Relaxed structures from a DFT study of these cases:
- P on Si's site with added H near the interface of HfO2/SiO2 on Si0.75Ge0.25(001) strained to Si
- P on Si's site near the interface of HfO2/SiO2 on Si0.75Ge0.25(001) strained to Si

They can include metastable forms and reference structures, such as a clean host or a free molecule. Learned potentials proposed many of the starting structures, and made any amorphous part.

A periodic cell (Ge22H4Hf33O130PSi99, charge -1), relaxed in r2SCAN:
289
Lattice="10.8885 0 0 0 10.8885 0 1.0626 -0.3853 38.1647" pbc="T T T"
O 2.839 2.766 0.081
O 8.309 8.131 0.13
Si 9.47 9.271 0.231
Si 4.045 3.861 0.252
Si 1.992 7.065 0.322
Si 4.065 9.393 0.314
Si 1.592 1.751 0.355
Si 7.205 6.979 0.432
Si 7.496 1.803 0.519
Si 9.135 3.569 0.521
Si 0.236 8.139 1.531
Ge 2.823 0.062 1.574
Si 5.668 2.771 1.639
Si 8.507 0.051 1.661
Si 3.064 5.51 1.659
Ge 5.585 8.181 1.655
Ge 0.065 2.754 1.791
Ge 8.303 5.391 1.768
Si 4.289 1.374 2.983
Ge 1.553 4.217 3.024
Si 9.809 6.79 3.005
Si 1.512 9.525 2.995
Ge 7.013 9.614 3.002
Si 4.33 6.806 3.133
Si 9.763 1.289 3.2
Si 6.908 4.09 3.159
Si 5.607 0.032 4.407
Ge 2.92 2.741 4.389
Si 8.343 2.712 4.439
Si 2.909 8.206 4.38
Ge 8.386 8.156 4.381
Si 0.207 5.508 4.468
Si 5.642 5.475 4.521
Si 0.254 10.84 4.484
Si 1.574 1.362 5.824
Si 6.971 1.367 5.77
Si 4.278 4.106 5.808
Si 9.73 4.098 5.797
Si 1.565 6.881 5.783
Si 4.263 9.543 5.806
Si 9.739 9.519 5.79
Si 7.02 6.805 5.857
Ge 8.346 -0.004 7.131
Si 2.955 0.054 7.171
Si 0.201 2.733 7.153
Ge 5.608 2.708 7.154
Ge 2.899 5.471 7.163
Si 8.411 5.472 7.172
Si 5.647 8.177 7.182
Ge 11.052 8.154 7.183
Si 9.729 1.365 8.525
Ge 6.992 4.127 8.53
P 4.329 6.805 8.543
Ge 1.546 9.59 8.535
Si 4.288 1.365 8.595
Si 1.527 4.104 8.567
Si 9.719 6.792 8.604
Si 6.997 9.534 8.576
Si 5.688 0.03 9.918
Si 11.017 0.014 9.897
Ge 8.351 2.692 9.933
Si 2.944 2.792 9.887
Si 11.077 5.442 9.937
Si 5.627 5.48 9.897
Ge 2.947 8.189 9.926
Si 8.366 8.19 9.928
Si 1.538 1.397 11.115
Si 4.293 4.133 11.33
Si 9.691 4.105 11.273
Si 1.555 6.786 11.309
Si 6.967 6.846 11.258
Si 4.392 9.55 11.273
Si 9.69 9.557 11.339
Si 6.999 1.334 11.384
Ge 2.941 0.083 12.461
Ge 11.046 2.655 12.527
Ge 8.305 5.462 12.647
Si 11.096 8.18 12.639
Si 5.652 2.739 12.714
Si 2.971 5.535 12.687
Ge 5.678 8.187 12.738
Si 8.333 -0.023 12.777
Ge 1.554 4.071 13.866
Si 1.633 9.591 13.852
Si 4.27 1.328 14.018
Si 9.725 6.843 14.024
Si 9.762 1.315 14.05
Si 6.968 4.097 14.13
Si 4.231 6.91 14.175
Ge 7.034 9.526 14.333
Si 2.638 2.497 15.198
Si 10.894 5.213 15.189
Si 0.541 0.176 15.274
Si 8.7 2.97 15.29
Si 3.254 8.778 15.322
Si 5.839 5.751 15.421
Si 5.042 10.428 15.352
Si 8.252 7.826 15.594
O 1.567 1.372 15.725
O 9.8 4.106 15.785
O 7.065 6.74 15.87
H 0.757 5.842 16.299
O 8.156 2.206 16.639
O 3.078 3.277 16.561
O 11.184 10.249 16.692
H 5.277 -0.015 16.759
O 2.477 8.657 16.807
O 5.135 5.388 16.855
O 8.901 8.054 17.102
Si 1.273 9.363 17.654
Si 7.864 2.705 18.144
Si 2.598 3.367 18.097
O 6.472 3.53 18.088
O 1.074 3.966 18.216
O 10.038 5.9 18.17
Si 5.315 4.644 18.264
Si 9.79 7.492 18.341
O 11.22 8.247 18.362
O 9.232 3.452 18.644
O 2.68 1.897 18.745
O 3.824 4.213 18.778
Si 10.509 4.473 18.792
O 1.949 10.258 18.83
O 7.484 1.473 19.102
O 5.936 5.575 19.445
Si 2.058 0.748 19.672
O 9.015 7.74 19.783
O 11.445 1.268 20.047
O 6.664 10.065 20.14
Si 7.532 0.541 20.404
O 10.733 4.703 20.372
O 9.122 0.238 20.626
O 2.916 0.563 21.029
Si 6.382 5.178 20.952
Si 10.389 1.022 21.218
O 7.828 4.524 21.23
Si 9.197 7.981 21.377
Hf 5.997 8.787 21.461
O 5.281 4.146 21.591
O 6.377 6.646 21.668
O 7.061 1.217 21.789
O 3.25 5.748 21.827
O 10.361 8.943 21.762
Hf 9.718 4.454 21.975
O 4.146 8.221 22.046
O 10.029 2.405 22.065
O 9.321 6.567 22.23
O 7.853 8.555 22.205
O 2.846 3.134 22.324
Si 3.887 4.354 22.35
O 1.548 7.686 22.316
O 11.053 0.273 22.499
Si 3.012 7.175 22.533
O 5.403 10.259 22.73
Hf 3.139 1.025 22.937
O 11.287 4.803 23.304
Hf 0.693 9.226 23.289
O 2.587 9.946 23.448
Hf 7.578 6.622 23.485
Hf 6.578 0.843 23.681
O 4.898 1.941 23.732
O 1.588 1.806 23.897
O 3.84 4.586 24.01
O 6.465 4.996 23.982
Hf 10.433 1.532 24.117
O 8.855 4.854 24.109
O 8.406 1.97 24.163
O 3.345 7.195 24.209
O 5.879 7.602 24.202
Hf 1.843 3.819 24.333
Hf 4.44 9.185 24.284
O 11.458 7.82 24.824
Hf 10.425 6.022 24.891
O 8.723 7.44 24.943
O 10.636 10.595 24.897
O 6.216 10.141 25.049
Hf 5.036 5.913 25.147
O 3.712 0.325 25.22
Hf 7.498 3.595 25.173
O 10.995 3.063 25.42
O 1.375 5.472 25.625
O 6.575 1.665 25.696
Hf 4.532 2.186 25.868
O 2.71 3.005 26.064
O 5.583 4.002 26.096
Hf 2.152 7.307 26.174
O 3.712 8.761 26.189
O 6.694 6.266 26.486
O 3.754 6.013 26.67
O 8.6 9.762 26.68
O 9.786 5.989 26.767
Hf 6.811 -0.25 26.913
Hf 8.295 7.578 26.94
O 1.454 0.766 27.015
O 1.278 9.111 27.032
Hf 10.519 10.411 26.953
O 7.992 3.749 27.066
Hf 3.02 10.464 27.066
O 9.922 1.443 27.198
Hf 0.937 2.706 27.32
O 4.693 0.886 27.511
O 6.493 8.812 27.72
Hf 6.506 4.908 28.053
O 1.94 6.894 28.233
O 9.97 7.939 28.179
O 7.262 1.128 28.348
O 10.385 3.907 28.362
Hf 8.873 2.487 28.541
O 2.236 3.783 28.483
O 4.898 3.674 28.629
Hf 3.378 5.462 28.66
O 8.02 6.165 28.708
Hf 9.953 5.848 28.912
O 5.221 6.387 29.009
O 2.768 9.712 29.033
O 10.616 10.325 29.037
Hf 0.83 8.503 29.143
Hf 5.592 1.875 29.363
O 0.918 1.861 29.512
O 7.296 3.463 29.565
Hf 5.761 8.325 29.552
O 5.407 10.483 29.824
O 3.722 1.502 30.053
O 11.062 6.929 30.275
O 9.272 1.871 30.433
Hf 2.351 2.964 30.365
O 2.896 5.107 30.544
O 7.375 8.197 30.533
Hf 10.895 0.482 30.75
Hf 3.604 10.358 30.686
O 9.534 4.657 30.899
O 4.4 8.467 31.052
O 0.91 9.352 31.052
O 5.844 2.5 31.4
Hf 7.923 3.236 31.56
O 1.941 0.849 31.763
O 1.049 3.679 31.818
Si 10.569 4.494 32.122
Si 7.705 8.395 32.103
O 3.498 3.374 32.232
O 7.068 4.921 32.238
Hf 11.158 7.863 32.316
O 9.875 0.087 32.44
O 2.387 7.205 32.424
O 9.166 7.831 32.361
O 7.459 9.942 32.476
Hf 2.507 5.175 32.629
Si 4.828 2.594 32.68
O 7.799 1.695 32.785
O 11.228 5.805 32.784
O 6.495 7.581 32.919
O 3.203 9.83 32.862
O 4.256 1.107 33.037
Si 8.402 0.238 33.09
O 4.718 5.936 33.101
Hf 4.046 7.943 33.13
Si 2.741 0.469 33.155
O 9.746 3.578 33.218
Si 6.368 5.928 33.257
O 5.432 3.311 34.014
O 11.178 8.716 34.102
O 1.917 0.774 34.471
O 2.436 5.185 34.586
O 8.255 0.057 34.71
O 7.175 5.829 34.67
Si 9.969 3.424 34.887
O 3.406 7.596 34.979
O 11.498 2.875 35.214
O 8.774 2.495 35.413
O 9.627 4.905 35.419
O 9.245 7.459 35.403
O 3.478 2.534 35.481
Si 5.105 2.788 35.548
Si 10.743 8.129 35.539
Si 1.947 1.952 35.602
Si 8.478 6.049 35.635
Si 2.43 6.434 35.616
Si 7.795 1.228 35.73
O 6.183 1.551 35.664
O 11.807 6.959 35.872
O 5.442 3.777 36.798
O 10.81 9.196 36.788
O 1.853 1.261 37.059
O 2.835 5.867 37.082
O 7.869 5.967 37.134
O 8.117 0.768 37.23
H 5.776 9.579 37.267
H 10.682 3.613 37.358
O 4.009 7.915 37.991

A periodic cell (Ge22H4Hf33O130PSi99, net moment 1 μB), relaxed in r2SCAN:
289
Lattice="10.8885 0 0 0 10.8885 0 1.0626 -0.3853 38.1647" pbc="T T T"
O 2.838 2.769 0.095
O 8.308 8.138 0.142
Si 4.047 3.862 0.239
Si 9.474 9.273 0.216
Si 1.59 1.752 0.343
Si 1.993 7.062 0.307
Si 4.064 9.397 0.299
Si 7.206 6.981 0.418
Si 7.499 1.804 0.501
Si 9.139 3.575 0.503
Si 0.237 8.138 1.519
Ge 2.823 0.064 1.563
Si 8.511 0.054 1.649
Si 5.673 2.77 1.628
Si 3.066 5.51 1.649
Ge 5.585 8.183 1.641
Ge 0.063 2.756 1.78
Ge 8.304 5.393 1.755
Si 4.29 1.375 2.969
Ge 1.554 4.217 3.009
Si 9.807 6.792 2.992
Si 1.513 9.527 2.983
Ge 7.014 9.616 2.984
Si 6.913 4.091 3.148
Si 4.331 6.809 3.12
Si 9.762 1.294 3.189
Si 5.61 0.033 4.397
Ge 2.92 2.744 4.378
Si 8.343 2.714 4.438
Si 2.909 8.206 4.374
Ge 8.386 8.162 4.37
Si 0.252 -0.045 4.479
Si 0.207 5.507 4.458
Si 5.644 5.476 4.515
Si 1.577 1.366 5.815
Si 6.971 1.368 5.764
Si 4.275 4.107 5.798
Si 9.731 4.099 5.791
Si 7.025 6.811 5.846
Si 1.564 6.879 5.774
Si 4.265 9.544 5.795
Si 9.735 9.522 5.784
Ge 8.345 -0.002 7.134
Si 2.957 0.053 7.169
Si 0.202 2.735 7.155
Ge 5.607 2.711 7.152
Ge 2.895 5.471 7.162
Si 8.41 5.474 7.173
Si 5.649 8.183 7.183
Ge 11.052 8.153 7.179
Si 9.727 1.369 8.529
Ge 6.989 4.129 8.53
P 4.322 6.811 8.543
Ge 1.551 9.584 8.531
Si 4.287 1.369 8.593
Si 1.529 4.105 8.571
Si 9.718 6.796 8.604
Si 6.998 9.536 8.58
Si 5.686 0.034 9.927
Si 11.022 0.01 9.904
Ge 8.346 2.699 9.941
Si 2.941 2.79 9.897
Si 11.077 5.444 9.946
Si 5.624 5.482 9.911
Ge 2.946 8.19 9.942
Si 8.364 8.189 9.938
Si 1.538 1.397 11.126
Si 4.289 4.131 11.339
Si 9.689 4.106 11.282
Si 1.555 6.787 11.318
Si 6.967 6.848 11.271
Si 4.389 9.556 11.282
Si 9.691 9.554 11.348
Si 6.997 1.341 11.393
Ge 2.939 0.087 12.48
Ge 11.046 2.656 12.541
Si 5.652 2.741 12.732
Si 2.969 5.535 12.702
Ge 8.304 5.464 12.666
Si 11.095 8.181 12.656
Si 8.33 -0.022 12.791
Ge 5.677 8.19 12.751
Ge 1.552 4.071 13.881
Si 1.633 9.59 13.866
Si 4.27 1.329 14.038
Si 9.723 6.845 14.041
Si 9.76 1.316 14.062
Si 6.967 4.098 14.149
Si 4.229 6.911 14.185
Ge 7.032 9.528 14.347
Si 2.634 2.498 15.218
Si 10.896 5.215 15.21
Si 0.536 0.172 15.291
Si 8.697 2.966 15.31
Si 3.25 8.775 15.343
Si 5.833 5.753 15.442
Si 5.043 10.428 15.376
Si 8.25 7.828 15.613
O 1.564 1.369 15.73
O 9.799 4.105 15.787
O 7.061 6.743 15.873
H 0.764 5.843 16.314
O 8.158 2.196 16.649
O 3.071 3.284 16.571
O 11.18 10.242 16.699
H 5.277 -0.014 16.78
O 2.47 8.651 16.815
O 5.121 5.399 16.866
O 8.901 8.059 17.11
Si 1.269 9.36 17.672
Si 2.591 3.37 18.113
O 6.465 3.534 18.063
Si 7.855 2.706 18.156
O 1.065 3.966 18.217
O 10.033 5.899 18.163
Si 5.31 4.645 18.275
Si 9.786 7.489 18.356
O 11.217 8.243 18.372
O 9.224 3.456 18.642
O 2.677 1.896 18.747
O 3.819 4.216 18.785
Si 10.502 4.475 18.801
O 1.952 10.26 18.832
O 7.462 1.48 19.11
O 5.942 5.571 19.447
Si 2.057 0.749 19.683
O 9.005 7.735 19.787
O 11.443 1.266 20.049
O 6.659 10.064 20.141
Si 7.526 0.54 20.41
O 10.729 4.71 20.375
O 9.119 0.244 20.612
O 2.918 0.56 21.033
Si 6.385 5.179 20.959
Si 10.384 1.022 21.219
O 7.83 4.522 21.23
Si 9.196 7.983 21.383
Hf 5.996 8.79 21.471
O 5.282 4.147 21.592
O 6.382 6.65 21.667
O 10.367 8.943 21.746
O 7.062 1.212 21.797
O 3.25 5.747 21.824
Hf 9.716 4.454 21.985
O 4.145 8.22 22.044
O 10.026 2.407 22.062
O 9.32 6.57 22.233
O 7.856 8.562 22.211
O 2.85 3.131 22.324
O 1.547 7.684 22.314
Si 3.888 4.354 22.35
O 11.041 0.27 22.499
Si 3.012 7.174 22.532
O 5.392 10.266 22.735
Hf 3.142 1.023 22.943
O 11.29 4.803 23.304
Hf 0.691 9.223 23.286
O 2.582 9.944 23.45
Hf 7.58 6.625 23.49
Hf 6.575 0.842 23.689
O 4.897 1.945 23.741
O 1.588 1.804 23.893
O 3.839 4.588 24.009
O 6.468 4.998 23.979
Hf 10.432 1.529 24.119
O 8.857 4.853 24.108
O 8.405 1.97 24.164
O 3.345 7.196 24.207
O 5.878 7.605 24.2
Hf 1.844 3.818 24.333
Hf 4.437 9.184 24.287
O 11.459 7.817 24.822
Hf 10.427 6.02 24.893
O 8.727 7.44 24.946
O 10.634 10.592 24.896
O 6.218 10.139 25.05
Hf 5.037 5.912 25.145
O 3.713 0.324 25.22
Hf 7.5 3.596 25.173
O 10.997 3.062 25.419
O 1.377 5.469 25.626
O 6.577 1.662 25.702
Hf 4.538 2.186 25.879
O 2.713 3 26.059
O 5.584 4 26.09
Hf 2.153 7.305 26.171
O 3.713 8.76 26.19
O 6.696 6.261 26.484
O 3.756 6.011 26.669
O 8.601 9.757 26.682
O 9.787 5.983 26.769
Hf 6.818 -0.256 26.915
Hf 8.296 7.574 26.943
O 1.454 0.764 27.012
O 1.278 9.108 27.03
Hf 10.52 10.409 26.951
O 7.992 3.745 27.066
Hf 3.018 10.461 27.066
O 9.922 1.441 27.195
Hf 0.936 2.704 27.318
O 4.688 0.879 27.513
O 6.491 8.807 27.718
Hf 6.506 4.904 28.052
O 1.939 6.89 28.232
O 9.971 7.932 28.181
O 7.262 1.122 28.349
O 10.386 3.902 28.362
Hf 8.873 2.483 28.539
O 2.238 3.777 28.48
O 4.902 3.658 28.616
Hf 3.376 5.459 28.655
O 8.02 6.16 28.708
Hf 9.953 5.843 28.913
O 5.221 6.378 29.008
O 2.769 9.707 29.029
O 10.617 10.321 29.036
Hf 0.83 8.499 29.14
Hf 5.594 1.868 29.365
O 0.92 1.855 29.51
O 7.296 3.457 29.564
Hf 5.762 8.317 29.55
O 5.406 10.474 29.822
O 3.725 1.496 30.057
O 11.064 6.926 30.277
O 9.273 1.867 30.434
Hf 2.352 2.957 30.362
O 2.9 5.101 30.542
O 7.377 8.192 30.53
Hf 10.895 0.478 30.746
Hf 3.602 10.35 30.682
O 9.533 4.653 30.898
O 0.915 9.349 31.049
O 4.4 8.459 31.051
O 5.847 2.494 31.401
Hf 7.924 3.231 31.556
O 1.943 0.845 31.764
O 1.05 3.676 31.815
Si 10.571 4.491 32.117
Si 7.705 8.392 32.1
O 3.498 3.369 32.233
O 7.07 4.916 32.237
Hf 11.159 7.858 32.306
O 9.877 0.081 32.439
O 2.387 7.201 32.422
O 9.166 7.831 32.365
O 7.457 9.94 32.473
Hf 2.508 5.172 32.621
Si 4.828 2.59 32.677
O 7.802 1.694 32.79
O 11.228 5.802 32.784
O 6.495 7.578 32.917
O 3.207 9.826 32.862
O 4.257 1.106 33.047
Si 8.403 0.234 33.084
O 4.718 5.931 33.101
Hf 4.048 7.939 33.122
Si 2.743 0.464 33.153
O 9.75 3.574 33.217
Si 6.368 5.925 33.251
O 5.434 3.309 34.011
O 11.188 8.709 34.098
O 1.919 0.77 34.471
O 2.433 5.178 34.584
O 8.257 0.051 34.708
O 7.176 5.827 34.667
Si 9.97 3.422 34.879
O 3.409 7.592 34.98
O 11.498 2.873 35.218
O 8.778 2.494 35.419
O 9.63 4.901 35.421
O 9.25 7.457 35.407
O 3.48 2.531 35.491
Si 5.107 2.785 35.539
Si 10.75 8.124 35.53
Si 1.947 1.951 35.593
Si 8.481 6.046 35.623
Si 2.432 6.43 35.605
Si 7.797 1.226 35.718
O 6.185 1.551 35.669
O 11.812 6.959 35.886
O 5.443 3.775 36.795
O 10.811 9.196 36.782
O 1.851 1.262 37.057
O 2.841 5.86 37.077
O 7.872 5.967 37.128
O 8.117 0.764 37.224
H 5.777 9.585 37.256
H 10.7 3.627 37.35
O 4.007 7.918 37.989

A periodic cell (Ge22H4Hf33O130PSi99, charge +1), relaxed in r2SCAN:
289
Lattice="10.8885 0 0 0 10.8885 0 1.0626 -0.3853 38.1647" pbc="T T T"
O 2.84 2.77 0.11
Si 4.05 3.863 0.222
O 8.306 8.145 0.155
Si 9.477 9.274 0.198
Si 1.589 1.753 0.327
Si 1.994 7.059 0.288
Si 4.064 9.399 0.281
Si 7.206 6.981 0.4
Si 7.503 1.806 0.481
Si 9.142 3.578 0.485
Ge 2.824 0.066 1.548
Si 0.239 8.138 1.502
Si 8.517 0.057 1.633
Si 5.678 2.772 1.612
Si 3.071 5.511 1.634
Ge 5.585 8.183 1.624
Ge 8.304 5.393 1.739
Ge 0.061 2.756 1.766
Si 4.293 1.377 2.95
Ge 1.555 4.217 2.988
Si 9.806 6.793 2.974
Si 1.514 9.526 2.966
Ge 7.016 9.619 2.961
Si 6.916 4.091 3.133
Si 4.332 6.811 3.104
Si 9.763 1.297 3.175
Si 5.615 0.035 4.38
Ge 2.922 2.747 4.359
Si 8.344 2.715 4.427
Si 0.207 5.504 4.441
Si 2.91 8.205 4.36
Ge 8.39 8.17 4.351
Si 0.254 -0.043 4.467
Si 5.649 5.478 4.504
Si 1.583 1.372 5.799
Si 6.974 1.369 5.752
Si 4.274 4.108 5.783
Si 9.732 4.097 5.778
Si 7.033 6.82 5.829
Si 1.565 6.877 5.756
Si 4.268 9.544 5.776
Si 9.735 9.525 5.772
Ge 8.346 0 7.132
Ge 5.608 2.713 7.145
Si 2.963 0.053 7.164
Si 0.206 2.735 7.154
Ge 2.891 5.472 7.156
Si 8.412 5.475 7.17
Si 5.65 8.191 7.18
Ge 11.054 8.15 7.17
Si 9.726 1.373 8.53
Ge 6.987 4.131 8.527
P 4.31 6.824 8.542
Ge 1.564 9.571 8.523
Si 4.288 1.375 8.59
Si 1.534 4.103 8.572
Si 9.717 6.801 8.603
Si 7.003 9.536 8.583
Si 5.69 0.042 9.938
Si 11.034 0.002 9.915
Si 2.941 2.788 9.909
Si 5.621 5.487 9.935
Ge 8.345 2.71 9.954
Si 11.078 5.445 9.957
Ge 2.954 8.19 9.965
Si 8.364 8.188 9.951
Si 1.541 1.396 11.14
Si 9.691 4.109 11.297
Si 1.558 6.785 11.329
Si 6.972 6.849 11.29
Si 4.395 9.563 11.294
Si 6.999 1.35 11.405
Si 4.287 4.127 11.354
Si 9.694 9.55 11.36
Ge 2.941 0.09 12.503
Ge 11.048 2.657 12.559
Si 2.969 5.534 12.723
Ge 8.307 5.463 12.694
Si 11.097 8.181 12.677
Si 8.332 -0.022 12.807
Si 5.654 2.742 12.758
Ge 5.681 8.195 12.771
Ge 1.552 4.071 13.898
Si 1.637 9.59 13.884
Si 4.273 1.329 14.062
Si 9.76 1.317 14.078
Si 9.728 6.846 14.064
Si 6.967 4.097 14.177
Si 4.229 6.915 14.2
Ge 7.034 9.53 14.367
Si 2.633 2.499 15.24
Si 10.901 5.215 15.237
Si 0.534 0.168 15.312
Si 8.698 2.959 15.337
Si 3.251 8.775 15.367
Si 5.048 10.429 15.405
Si 5.827 5.757 15.465
Si 8.254 7.831 15.635
O 1.562 1.367 15.734
O 9.801 4.102 15.791
O 7.061 6.748 15.871
H 0.778 5.842 16.333
O 3.067 3.294 16.579
O 8.17 2.177 16.665
O 11.179 10.233 16.708
H 5.287 -0.011 16.806
O 2.467 8.649 16.827
O 5.101 5.423 16.879
O 8.905 8.062 17.119
Si 1.267 9.357 17.696
O 6.477 3.56 18.011
Si 2.59 3.371 18.13
Si 7.851 2.712 18.168
O 1.065 3.969 18.22
O 10.03 5.895 18.154
Si 5.313 4.651 18.283
Si 9.784 7.482 18.373
O 11.217 8.234 18.378
O 9.226 3.456 18.641
O 2.678 1.89 18.74
O 3.826 4.211 18.791
Si 10.501 4.477 18.816
O 1.953 10.262 18.839
O 7.42 1.509 19.128
O 5.953 5.568 19.449
Si 2.061 0.753 19.696
O 8.997 7.728 19.79
O 0.56 1.275 20.05
O 6.657 10.068 20.138
Si 7.52 0.544 20.415
O 10.729 4.724 20.381
O 9.12 0.262 20.578
O 2.927 0.562 21.037
Si 6.389 5.184 20.969
Si 10.379 1.029 21.214
O 7.833 4.522 21.225
Si 9.193 7.987 21.389
Hf 5.994 8.8 21.479
O 5.283 4.152 21.591
O 6.387 6.658 21.666
O 10.371 8.947 21.727
O 7.072 1.205 21.808
O 3.25 5.748 21.819
Hf 9.714 4.458 21.997
O 4.144 8.221 22.03
O 10.022 2.413 22.056
O 9.317 6.575 22.236
O 7.857 8.573 22.214
O 2.854 3.13 22.322
O 1.546 7.687 22.305
Si 3.888 4.356 22.35
O 11.026 0.271 22.494
Si 3.01 7.176 22.525
O 5.381 10.276 22.737
Hf 3.148 1.025 22.954
O 11.291 4.808 23.302
Hf 0.689 9.223 23.279
O 2.578 9.945 23.446
Hf 7.579 6.635 23.496
Hf 6.575 0.842 23.7
O 4.901 1.953 23.746
O 1.584 1.804 23.887
O 3.837 4.593 24.007
O 6.468 5.004 23.974
Hf 10.429 1.529 24.119
O 8.858 4.856 24.103
O 8.404 1.975 24.164
O 3.344 7.2 24.201
O 5.876 7.612 24.194
Hf 1.843 3.819 24.331
Hf 4.431 9.187 24.288
O 11.459 7.818 24.815
Hf 10.427 6.022 24.894
O 8.729 7.444 24.947
O 10.633 10.592 24.891
Hf 5.035 5.916 25.14
O 6.214 10.139 25.051
O 3.709 0.329 25.212
Hf 7.499 3.599 25.17
O 10.995 3.065 25.414
O 1.377 5.47 25.625
O 6.578 1.663 25.707
Hf 4.538 2.192 25.883
O 2.712 3.001 26.055
O 5.583 4.004 26.085
Hf 2.151 7.307 26.166
O 3.711 8.763 26.188
O 6.696 6.262 26.479
O 3.755 6.014 26.665
O 8.599 9.758 26.68
O 9.785 5.982 26.767
Hf 6.815 -0.259 26.917
Hf 8.294 7.575 26.943
Hf 10.517 10.41 26.945
O 1.45 0.766 27.008
O 1.274 9.108 27.025
O 7.991 3.745 27.063
Hf 3.014 10.464 27.061
O 9.919 1.443 27.188
Hf 0.932 2.705 27.312
O 4.685 0.877 27.51
O 6.493 8.801 27.716
Hf 6.503 4.904 28.047
O 1.935 6.889 28.227
O 9.967 7.93 28.18
O 7.26 1.118 28.35
O 10.383 3.9 28.361
Hf 8.87 2.482 28.533
O 2.235 3.776 28.477
O 4.899 3.651 28.606
Hf 3.371 5.46 28.647
O 8.017 6.158 28.706
Hf 9.949 5.842 28.907
O 5.217 6.374 29.005
O 2.764 9.705 29.022
O 10.614 10.321 29.031
Hf 0.828 8.499 29.132
Hf 5.591 1.866 29.358
O 0.917 1.854 29.509
Hf 5.762 8.312 29.545
O 7.29 3.455 29.56
O 5.401 10.465 29.814
O 3.724 1.491 30.058
O 11.06 6.926 30.276
O 9.268 1.865 30.431
Hf 2.352 2.954 30.355
O 2.899 5.1 30.538
O 7.377 8.19 30.528
Hf 10.892 0.476 30.739
Hf 3.598 10.345 30.673
O 9.529 4.65 30.898
O 4.397 8.453 31.048
O 0.917 9.348 31.043
O 5.847 2.486 31.398
Hf 7.921 3.227 31.547
O 1.941 0.843 31.762
O 1.05 3.675 31.811
Si 10.57 4.489 32.113
Si 7.703 8.393 32.096
O 3.497 3.368 32.229
O 7.069 4.911 32.235
Hf 11.155 7.854 32.29
O 9.876 0.078 32.436
O 2.385 7.199 32.42
O 9.164 7.833 32.37
O 7.452 9.94 32.471
Hf 2.506 5.171 32.609
Si 4.826 2.587 32.669
O 7.803 1.696 32.797
O 11.225 5.8 32.782
O 6.493 7.577 32.914
O 3.209 9.824 32.861
Si 8.402 0.233 33.076
Si 2.743 0.462 33.147
O 4.255 1.108 33.057
O 4.716 5.928 33.099
Hf 4.048 7.938 33.11
O 9.755 3.57 33.218
Si 6.366 5.924 33.242
O 5.433 3.308 34.006
O 11.197 8.702 34.092
O 1.919 0.767 34.469
O 2.427 5.171 34.579
O 8.259 0.047 34.704
O 7.176 5.826 34.662
Si 9.972 3.42 34.872
O 3.412 7.589 34.979
O 11.498 2.872 35.227
O 8.784 2.492 35.428
O 9.631 4.897 35.425
O 9.255 7.454 35.413
O 3.481 2.529 35.502
Si 5.107 2.782 35.526
Si 10.757 8.119 35.517
Si 1.947 1.95 35.582
Si 8.483 6.043 35.609
Si 2.434 6.427 35.591
Si 7.799 1.224 35.705
O 6.186 1.551 35.673
O 11.818 6.96 35.901
O 5.443 3.774 36.788
O 10.811 9.197 36.773
O 1.849 1.261 37.053
O 2.848 5.852 37.068
O 7.871 5.966 37.12
O 8.115 0.757 37.217
H 5.78 9.59 37.244
H 10.718 3.642 37.344
O 4.003 7.922 37.987
